Computed values

| formula | space group | functional | mean atomic volume [A^3/atom] |
|---|---|---|---|
| Ti₅WIr₄ | P4/mmm, No. 123 | DFT (PBEsol) | 15 |
| Mg7Sn | P-6m2 | DFT (PBEsol) | 22 |